Calculated properties

wurtzite GaN [P63mc], B on Ga's site next to Mg on Ga's site, charge -1 / DFT-r2SCAN (remark: such values missed their lab check, which had only other elements) / defect-induced change in the 2p binding energy of one gallium atom 2.6 Å from the center of the defect (initial-state model, relative to the perfect crystal): -0.35 eV / initial-state Ga 2p core-level binding energy shift relative to the pristine crystal, averaged over 2 atoms at 2.7 Å from the defect center (lower value of 2 inequivalent site types at that distance): -0.41 eV / initial-state Ga 2p core-level binding energy shift relative to the pristine crystal for an atom 2.7 Å from the defect center (higher value of 2 inequivalent site types at that distance): -0.34 eV / mean initial-state Ga 2p binding energy shift of 2 atoms at 3.6 Å from the defect centre, relative to the pristine crystal: -0.48 eV / mean initial-state Ga 2p binding energy shift of 3 atoms at 4.1 Å from the defect centre, relative to the pristine crystal: -0.20 eV / mean initial-state Ga 2p binding energy shift of 2 atoms at 4.2 Å from the defect centre, relative to the pristine crystal: -0.48 eV
β-gallium sesquioxide [C2/m], Al(Ga) center, net charge 0, at the Ga lattice position having 6 O atoms 1.94 to 2.07 Å away / DFT-r2SCAN (remark: such values missed their lab check, which had only other elements) / mean initial-state Ga 2p binding energy shift of 2 atoms at 3.0 Å from the defect centre, relative to the pristine crystal: 0.03 eV / mean initial-state Ga 2p binding energy shift of 2 atoms at 3.1 Å from the defect centre, relative to the pristine crystal: 0.01 eV / mean initial-state Ga 2p binding energy shift of 5 atoms at 3.3 Å from the defect centre, relative to the pristine crystal: 0.00 eV